| Compound | Space group | Functional | Result |
|---|---|---|---|
| Hf2N2Te | P2_1/m | DFT-r2SCAN | formation enthalpy -1.64 eV/atom |
| (112) ordered Sn0.5Ge0.5Te0.5Se0.5 surface | Pmc2_1 | r²SCAN+rVV10 | γ_surf 0.42 J/m^2 |
| W4CoSi2 | Cmmm | DFT-r2SCAN | formation enthalpy -0.10 eV/atom |
| Ru2Nb3O10 | P4_2/mnm | DFT-r2SCAN | calculated density 6.29 g/cm3; cohesion energy 6.32 eV/atom; density of states at the Fermi level 0.195 per eV per atom |